crystal; space group; case; theory; remark; result
MgPt₃Ga₃(101̄1) surface; No. 148; film thickness 11.0 Å; DFT-r2SCAN; -; density of states within about 0.2 eV of the Fermi level 0.300 states/eV per atom
ZrTi₃CrC₅; No. 160; neutral vacant C site (site 1 of 5), relative to the pure elements, supercell of 40 atoms; DFT-r2SCAN; doubtful: the cells may differ in a second way, such as a distortion that only some of them made, so their differences needn't come from the stated change; formation energy 0.96 eV